DFT results

crystal	symmetry	case	functional	energy of formation [eV per atom]
monoclinic Zn2Cu4Si2Se7S	Pm, monoclinic	-	HSE06	-0.57
tetragonal MoV	P4/mmm, tetragonal	3 + 3 superlattice	HSE06	-0.09